formula; system; theory; remark; result
OZn; Si–Cu complex (Si_{Zn}–Cu_{Zn}), charge +2, C1 symmetry, local vibrational mode: the 3rd highest of 4, mainly a stretch of O-Si; PBEsol at r²SCAN's lattice; its lab check passed, but had no case like this; harmonic wavenumber ν̃ 783 cm-1
In-Ga-Zn oxide (amorphous, 3:1:2 metal atomic ratio); "O atom (bonded to 3 In and 1 Zn; 3.84 Å from the defect) at interstitial H (charge +1; as a hydroxyl; nearest metals Zn at 2.5 Å, In at 2.5 Å, In at 2.8 Å, In at 2.9 Å and Ga at 2.9 Å)"; r2SCAN; "such values missed their lab check; a learned potential made the glass"; "oxygen-17 quadrupolar coupling C_Q 4.69 MHz; EFG tensor asymmetry 0.51"
antiparallel SnS2-on-ZrS2 bilayer along the AbC AcB → AbC BaC sliding path; stacking written from the bottom layer up, anion sites capitalized, lattice mismatch fully accommodated by strain; optB86b-vdW; not checked against measurements; peak interlayer shear stress out of AbC AcB stacking 393 MPa
In-Ga-Zn oxide (amorphous, 1:3:6 metal atomic ratio); "O atom (bonded to 2 In and 2 Zn; 2.68 Å from the defect) at an O vacancy holding one H (charge -1; as H on metal; the missing O was bonded to 3 In and 1 Zn; nearest metals In at 2.1 Å, Zn at 2.3 Å, In at 2.4 Å, In at 2.4 Å and In at 3.1 Å)"; r2SCAN; "not checked against measurements; a learned potential made the glass; it may ionize in a larger cell; metals trap two of the electrons, and in HSE06 such forms are almost never as stable as charge +1; without the cell's charged background, about 0.2 eV higher per unit of positive charge; with the core hole its sign may differ"; "initial-state chemical shift of the O 1s binding energy from its mean in the defect-free film 0.28 eV; initial-state O 1s core-level binding energy shift relative to the same atom in the defect-free structure 0.07 eV"
luzonite-type Ga0.75Al0.25As; Nb dopant on an Al site, ordered alloy; HSE06; less sure for a partly filled d or f shell; "(+/0) CTL above the VBM 0.38 eV; (+/0) CTL below the CBM 1.29 eV"
β-Ga2O3 (C2/m) with Ce on 1.67% of the Ga sites (6.3×10²⁰ cm⁻³); periodic array of neutral dopants, site beside 6 O, at the undoped r2SCAN lattice, no spin-orbit coupling; TASK on r²SCAN geometries; "not checked against measurements; dopant states pin the Fermi level, so the carrier count is an estimate"; "total magnetization per dopant atom 0.83 Bohr magnetons; local magnetic moment of Ce 0.79 Bohr magnetons; magnetic moment on the neighbours of Ce -0.04 Bohr magnetons"
AlN(10-10), with one F on each top Al and one H on each top N; recoil ejection of Al from the surface, kick along the outward normal to the Al atom, which has 4 Al-N bonds to the surface and lies 2.45 Å below the highest atom, 0.93 nm² cell at 0 K, one trajectory after a recoil of 23.61 eV; r²SCAN molecular dynamics; -; "increase in potential energy at t = 4.21 fs 2.04 eV; increase in potential energy at t = 8.71 fs 4.15 eV; increase in potential energy at t = 12.7 fs 4.79 eV; increase in potential energy at t = 17.81 fs 6.56 eV; increase in potential energy at t = 23.41 fs 9.51 eV; increase in potential energy at t = 28.55 fs 11.28 eV"
amorphous In-Ga-Zn oxide (In:Ga:Zn = 1:1:4); "Zn atom (bonded to 4 O; 3.76 Å from the defect) at an O vacancy (charge 0; the missing O was bonded to 2 In and 2 Zn; nearest metals In at 1.5 Å, Zn at 1.8 Å, Zn at 2.2 Å, Ga at 3.0 Å and In at 3.1 Å)"; r2SCAN; "such values missed their lab check; a learned potential made the glass"; "QCC C_Q for Zn-67 19.5 MHz; EFG tensor asymmetry 0.03"